Calculated properties

CsK2YNb2O8 (P3m1) by G0W0 with spin-orbit coupling → theoretical band gap 6.75 eV
IrTa/a-Al2O3 by r2SCAN with HSE06 band edges (remark: a learned potential made the glass; doubtful) → hole barrier 4.28 eV
Fm-3m NaBr(110) on Fm-3m Li2Se(110) by r2SCAN+rVV10 → work of separation 0.688 J/m², shortest distance across 2.64 Å, interface dipole -0.754 eV
P63/mmc Ti(0001) on P-3m1 Ba5Nb4O15(0001) by r2SCAN+rVV10 → shortest distance across 1.91 Å, interface dipole 2.41 eV
1L-HfSSe/1L-WSTe by HSE06 with r2SCAN's spin-orbit shift (remark: unreliable, as it has next to no gap) → theoretical lower sheet's gap 1.65 eV, theoretical upper sheet's gap 1.41 eV
Al on top of InAs (001) by r2SCAN with HSE06 band edges (remark: this method failed a lab check: a barrier's change between two contacts on one III–V crystal; this method failed a lab check: a barrier's change between two nitrides or other such compounds on Si or Ge) → electron barrier -0.474 eV, hole barrier 0.723 eV [experimental value: Al on InAs: Schottky barrier for holes 0.38 eV ((110) face, 80 K, p-type, atomically clean or etched surface)]
cubic FeCo (110) grown on fluorite-type HgF2 (110) by r2SCAN+rVV10 → shortest distance across 1.93 Å, interface dipole -0.615 eV
Pnma BaCO3(001) on 4H SiC(0001)A by r2SCAN+rVV10 → work of separation 1.66 J/m², shortest distance across 1.81 Å, interface dipole -3.70 eV
tetragonal InGaAs2 (112) [zincblende (110)] grown on rhombohedral RbDyO2 (0001) by r2SCAN+rVV10 → work of separation 0.261 J/m², shortest distance across 3.58 Å, interface dipole 2.57 eV
fcc Rh (100) grown on cubic CaS (100) by r2SCAN+rVV10 → shortest distance across 2.43 Å, interface dipole 1.94 eV
Fe2LaRaO5 (P4/mmm) by r2SCAN+U → volume 14.0 Å³ per atom
Ni3Si on SiGe(110) by r2SCAN with HSE06 band edges → electron barrier 0.666 eV, hole barrier 0.369 eV
trigonal PtSe2 (0001) grown on rhombohedral Al2O3 (0001) by r2SCAN+rVV10 → shortest distance across 2.75 Å, interface dipole -0.418 eV
α-Al (100) grown on tetragonal LaOCl (001), coincidence cell 2 by r2SCAN+rVV10 → shortest distance across 3.27 Å, interface dipole 0.177 eV
InGaZr2Te2 (P-4m2) by r²SCAN → shear modulus 53 GPa, Young's modulus 133 GPa
hexagonal LaCu2 (10-10) contact to trirutile ZnSb2O6 (101) by r2SCAN+rVV10 with HSE06 band edges (remark: this method failed a lab check: a barrier's change between two metals on one substrate) → electron barrier -0.813 eV, hole barrier 3.63 eV
hexagonal Nb2GaC (0001) contact to orthorhombic AlGaN2 (100) [wurtzite (11-20)] by r2SCAN+rVV10 with HSE06 band edges (remark: this method failed a lab check: a barrier's change between two metals on one substrate) → electron barrier 1.56 eV, hole barrier 2.83 eV
trigonal La2O2S (0001) grown on tetragonal LuPO4 (100) by r2SCAN+rVV10 → work of separation 1.06 J/m², shortest distance across 2.11 Å, interface dipole -1.25 eV
orthorhombic Cr3C2 (100) contact to rhombohedral CuAlO2 (01-12) by r2SCAN+rVV10 with HSE06 band edges (remark: this method failed a lab check: a barrier's change between two metals on one substrate) → electron barrier 1.85 eV, hole barrier 1.65 eV
OsZrB (I41md) by r²SCAN → density 10.88 g/cm³, energy above competing phases 425 meV/atom, cohesive energy 6.99 eV/atom, states at Fermi level 0.76 per eV per atom
F-43m CdS(110) on F-43m ZnTe(110) by r2SCAN+rVV10 with HSE06 band edges → valence offset (film less substrate) -1.27 eV, conduction offset (film less substrate) -1.20 eV
inverse perovskite AlTi3N by r²SCAN → energy given off on taking up solid Mg 0.00 eV per Mg atom, mass that the first step takes up as Mg 0.0 %
cuprite Cu2O (111) grown on cubic ZrO2 (111) by r2SCAN+rVV10 → work of separation 1.46 J/m², shortest distance across 1.86 Å, interface dipole 0.0359 eV
AlNi4Ho (Cmmm), (041) face, non-spin-polarized by r²SCAN → surface energy 2.03 J/m²